Calculated properties

SrAl$_2$B$_2$S$_7$ (R32)
functional: DFT (r2SCAN)
remark: doubtful
orientationally averaged effective hole mass (harmonic average): 3.086 m0

Ga$_5$AlP$_4$As$_2$ (P3m1), +1.6% strain along [11$\bar{2}$0], no Poisson relaxation
functional: DFT (PBEsol)
orientationally averaged effective hole mass (harmonic average): 0.176 m0
strain energy E$_s$: 2.271 meV atom⁻¹
uniaxial stress σ (positive in tension): 2.101 GPa

ordered Sn$_{0.75}$Ge$_{0.25}$Se (Pm)
functional: r2SCAN+rVV10
orientationally averaged effective hole mass (harmonic average): 0.290 m0

Ba$_2$LaSbO$_6$ (R$\bar{3}$), [1$\bar{1}$00]–[11$\bar{2}$0] shear strain: +0.75%
functional: DFT (r2SCAN)
remark: doubtful
orientationally averaged effective hole mass (harmonic average): 6.664 m0

Ga$_5$InP$_6$ (P3m1)
functional: DFT (LDA)
orientationally averaged effective hole mass (harmonic average): 0.255 m0

alpha-quartz silicon dioxide (P3$_2$21), +1% biaxial (0001) strain at constant perpendicular cell length
functional: PBE+D4
remark: doubtful: the differences between the cells may be largely numerical noise or rounding
orientationally averaged effective hole mass (harmonic average): 3.229 m0

Sc$_2$YAlO$_6$ (Cm)
functional: DFT (PBEsol)
remark: doubtful
orientationally averaged effective hole mass (harmonic average): 1.196 m0

CaGa$_4$O$_7$ (C2/c), +2% biaxial (001) strain at constant perpendicular cell length
functional: DFT (PBE)
remark: doubtful
orientationally averaged effective hole mass (harmonic average): 1.723 m0

half-Heusler TaFeSb, (001)-plane biaxial strain: +1%
functional: GLLB-SC
orientationally averaged effective hole mass (harmonic average): 1.028 m0

titania (TiO$_2$) (P4$_2$/nmc), under an applied pressure of 4 GPa
functional: GFN1-xTB (tight binding)
remark: doubtful: it relaxed to a cell whose proportions differ from the given one's by over 8%
orientationally averaged effective hole mass (harmonic average): 2.113 m0
measured: TiO2 (anatase, I41/amd) at ambient pressure: hole mass 0.8 m_e

MgSn5O6 (P4mm), -0.75% biaxial strain in the (001) plane
functional: r2SCAN+rVV10
remark: doubtful
orientationally averaged effective hole mass (harmonic average): 1.182 m0

NaLiHgTe$_2$ (P$\bar{4}$m2)
functional: AM05
orientationally averaged effective hole mass (harmonic average): 0.216 m0
G$_{VRH}$: 10.68 GPa
Hill-averaged Young's modulus: 28.97 GPa
c$_{11}$: 50.56 GPa
c$_{12}$: 21.89 GPa

K$_2$PdC$_2$ (P$\bar{3}$m1)
functional: DFT (LDA)
remark: doubtful
orientationally averaged effective hole mass (harmonic average): 0.742 m0

rutile stannic oxide (P4$_2$/mnm)
functional: DFT (PBE)
orientationally averaged effective hole mass (harmonic average): 1.478 m0

TiRuO3 (Cc)
functional: DFT (r2SCAN)
orientationally averaged effective hole mass (harmonic average): 2.063 m0
energy per atom referenced to the R3c structure: -2.45 meV atom⁻¹

MnHfO$_3$ (R3c), (0001)-plane biaxial strain: +0.75%
functional: DFT (PBE)
remark: doubtful
orientationally averaged effective hole mass (harmonic average): 6.475 m0

rutile GeO2 (P42/mnm), -1% biaxial strain in the (100) plane
functional: DFT (r2SCAN)
orientationally averaged effective hole mass (harmonic average): 1.326 m0
strain energy E$_s$: 2.722 meV atom⁻¹
average in-plane stress (σ$_{xx}$ + σ$_{yy}$)/2 (tensile > 0): -4.337 GPa

ordered Zr$_{0.25}$Ti$_{0.75}$O$_2$ (Cm), under an applied pressure of 5 GPa
functional: GFN1-xTB (tight binding)
remark: doubtful
orientationally averaged effective hole mass (harmonic average): 3.267 m0

SnSi2O6 (C2), +2.4% biaxial strain in the (100) plane
functional: revPBE+D3(BJ)
orientationally averaged effective hole mass (harmonic average): 3.117 m0
strain energy E$_s$: 3.245 meV atom⁻¹
average in-plane stress (σ$_{xx}$ + σ$_{yy}$)/2 (tensile > 0): 1.478 GPa

hexagonal zinc(II) selenide
functional: DFT (PBE)
orientationally averaged effective hole mass (harmonic average): 0.255 m0
measured: ZnSe (F-43m): hole mass 0.6 m_e (density-of-states)

ordered PbZr$_{0.5}$Hf$_{0.5}$O$_3$ (Pmm2), (001)-plane biaxial strain: -1%
functional: DFT (PBEsol)
remark: doubtful
orientationally averaged effective hole mass (harmonic average): 0.538 m0

Zn$_3$SeTe$_2$ (I$\bar{4}$m2), +1.2% axial strain in the [001] direction
functional: rev-vdW-DF2
orientationally averaged effective hole mass (harmonic average): 0.177 m0

8H-ZnS (P63mc)
functional: PBE+U
orientationally averaged effective hole mass (harmonic average): 0.444 m0
measured: ZnS (phase not stated): hole mass 0.58 m_e

gadolinium orthogallate (GdGaO$_3$) (R3c)
functional: DFT (PBEsol)
orientationally averaged effective hole mass (harmonic average): 1.998 m0
largest local spin magnetic moment μ$_{spin}$: 6.787 Bohr magnetons

ordered PbHf$_{0.5}$Ti$_{0.5}$O$_3$ (P4/mmm)
functional: revPBE
remark: doubtful
orientationally averaged effective hole mass (harmonic average): 1.742 m0

ordered GeS$_{0.25}$Se$_{0.5}$Te$_{0.25}$ (Pm), (001)-plane biaxial strain: +1%
functional: DFT (LDA)
orientationally averaged effective hole mass (harmonic average): 0.603 m0

Li$_2$PbTiO$_4$ (I$\bar{4}$m2), under an applied pressure of 2 GPa
functional: DFT (PBEsol)
remark: doubtful: the gap is so narrow that the bands may be inverted
orientationally averaged effective hole mass (harmonic average): 0.645 m0

InLiH$_2$F$_2$ (R3m)
functional: optB88-vdW
orientationally averaged effective hole mass (harmonic average): 0.896 m0

ordered Mg$_{0.5}$Cd$_{0.5}$SnO$_3$ (R3), +1% biaxial (0001) strain at constant perpendicular cell length
functional: DFT (PBEsol)
orientationally averaged effective hole mass (harmonic average): 2.235 m0
strain energy E$_s$: 2.702 meV atom⁻¹
average in-plane stress (σ$_{xx}$ + σ$_{yy}$)/2 (tensile > 0): 3.911 GPa

SnSSe, nanosheet, -1.2% uniaxial strain along the shortest lattice vector
functional: GLLB-SC
orientationally averaged effective hole mass (harmonic average): 0.413 m0

InAl3P2As2 (Pmm2), +3% biaxial strain in the (010) plane
functional: DFT (PBEsol)
orientationally averaged effective hole mass (harmonic average): 0.214 m0
strain energy E$_s$: 18.40 meV atom⁻¹
average in-plane stress (σ$_{xx}$ + σ$_{yy}$)/2 (tensile > 0): 4.219 GPa

yttrium niobate (YNbO$_4$) (P$\bar{4}$m2)
functional: DFT (PBE)
orientationally averaged effective hole mass (harmonic average): 1.409 m0